DFT results

DFT (r2SCAN) predicts that cubic IrBa2O6 (331) (Fm-3m) has an electron work function of 5.27 eV.
DFT (r2SCAN) predicts that trigonal Th2CsTe2S (0001) (P-3m1) has an electron work function of 1.68 eV.